First-principles data

We ran SevenNet-l3i5 (machine-learned potential) on V2CrMo3Mn6 (space group I4mm) and found that its transverse acoustic velocity vT in polycrystalline form is 3.009 km s⁻¹ and its Debye characteristic temperature from elastic data is 436.4 K.
When Ni9AgAu2C3 (space group P-3m1) is calculated with SevenNet-0 (machine-learned potential), the transverse acoustic velocity vT in polycrystalline form is 1.676 km s⁻¹ and the Debye characteristic temperature from elastic data is 252.1 K.
When ordered Rb0.5Na0.5PbSb0.75As0.25 (space group Cm) is calculated with PET-MAD-S 1.6 (machine-learned potential), the transverse acoustic velocity vT in polycrystalline form is 1.447 km s⁻¹ and the Debye characteristic temperature from elastic data is 145.9 K.
When CsTaSBr4 (space group C2) is calculated with PBEsol, the transverse acoustic velocity vT in polycrystalline form is 1.098 km s⁻¹ and the Debye characteristic temperature from elastic data is 114.0 K.
We ran PET-MAD-S 1.6 (machine-learned potential) on ordered V2Al2.5Ga0.5 (space group P-1) and found that its transverse acoustic velocity vT in polycrystalline form is 4.327 km s⁻¹ and its Debye characteristic temperature from elastic data is 586.0 K.
We ran rigid-ion Morse (force field) on ordered ZnSi0.25Ge0.75O3 (space group P-1) and found that its transverse acoustic velocity vT in polycrystalline form is 4.326 km s⁻¹ and its Debye characteristic temperature from elastic data is 686.7 K.
When Cs2K2Mg4Sb3As (space group I4mm) is calculated with PET-MAD-S 1.6 (machine-learned potential), the transverse acoustic velocity vT in polycrystalline form is 1.929 km s⁻¹ and the Debye characteristic temperature from elastic data is 197.8 K.
We ran r2SCAN on HfZr3SiC2 (space group Cmcm) and found that its transverse acoustic velocity vT in polycrystalline form is 3.761 km s⁻¹ and its Debye characteristic temperature from elastic data is 493.1 K.
When Si11Ge (space group C2) is calculated with PET-OMAD-S (machine-learned potential), the transverse acoustic velocity vT in polycrystalline form is 4.058 km s⁻¹ and the Debye characteristic temperature from elastic data is 512.9 K.
We ran PET-OMAD-S (machine-learned potential) on ordered Zr2.5Ti0.5Sn (space group Pm) and found that its transverse acoustic velocity vT in polycrystalline form is 2.579 km s⁻¹ and its Debye characteristic temperature from elastic data is 311.1 K.
We ran SevenNet-l3i5 (machine-learned potential) on ordered GdTa0.5Nb0.5O4 (space group P2) and found that its transverse acoustic velocity vT in polycrystalline form is 2.816 km s⁻¹ and its Debye characteristic temperature from elastic data is 398.9 K.
When MgNiPd3Ag4 (space group Imm2) is calculated with SevenNet-l3i5 (machine-learned potential), the transverse acoustic velocity vT in polycrystalline form is 1.878 km s⁻¹ and the Debye characteristic temperature from elastic data is 248.5 K.
We ran MACE-MPA-0 (machine-learned potential) on Au2CuAg3In8 (space group P1) and found that its transverse acoustic velocity vT in polycrystalline form is 1.194 km s⁻¹ and its Debye characteristic temperature from elastic data is 141.7 K.
When ordered BeGeP0.5Sb0.5As (space group C2) is calculated with MACE-MPA-0+D3(BJ) (machine-learned potential), the transverse acoustic velocity vT in polycrystalline form is 2.797 km s⁻¹ and the Debye characteristic temperature from elastic data is 342.5 K.
When HfFe4Ni (space group F-43m) is calculated with PBEsol, the transverse acoustic velocity vT in polycrystalline form is 3.080 km s⁻¹ and the Debye characteristic temperature from elastic data is 442.8 K.
We ran PET-OMAD-S (machine-learned potential) on Li2CdSiTe2Se2 (space group C2) and found that its transverse acoustic velocity vT in polycrystalline form is 1.484 km s⁻¹ and its Debye characteristic temperature from elastic data is 167.0 K.
We ran PBEsol on Ta5Fe (space group P4/mmm) and found that its transverse acoustic velocity vT in polycrystalline form is 2.080 km s⁻¹ and its Debye characteristic temperature from elastic data is 274.1 K.
When Fe3Ge2 (space group R-3m) is calculated with PBEsol, the transverse acoustic velocity vT in polycrystalline form is 3.224 km s⁻¹ and the Debye characteristic temperature from elastic data is 455.9 K.
We ran MACE-MPA-0 (machine-learned potential) on Ti4MoWCr6 (space group I4/mmm) and found that its transverse acoustic velocity vT in polycrystalline form is 2.638 km s⁻¹ and its Debye characteristic temperature from elastic data is 366.5 K.
We ran PET-OMat-S+D3(BJ) (machine-learned potential) on Sr2Ca6SiGe3 (space group Pm) and found that its transverse acoustic velocity vT in polycrystalline form is 2.646 km s⁻¹ and its Debye characteristic temperature from elastic data is 287.2 K.
When La4CoNi3O10 (space group P-1) is calculated with MACE-MPA-0 (machine-learned potential), the transverse acoustic velocity vT in polycrystalline form is 2.259 km s⁻¹ and the Debye characteristic temperature from elastic data is 318.8 K.
We ran MACE-MPA-0 (machine-learned potential) on CuAu3Ag6 (space group C2) and found that its transverse acoustic velocity vT in polycrystalline form is 1.443 km s⁻¹ and its Debye characteristic temperature from elastic data is 186.9 K.
When Y3AuZn2AlGa2 (space group Amm2) is calculated with MACE-MPA-0 (machine-learned potential), the transverse acoustic velocity vT in polycrystalline form is 2.488 km s⁻¹ and the Debye characteristic temperature from elastic data is 300.8 K.
We ran r2SCAN on ordered In0.5Ga0.5As0.5P0.5 (space group P1) and found that its transverse acoustic velocity vT in polycrystalline form is 2.467 km s⁻¹ and its Debye characteristic temperature from elastic data is 279.4 K.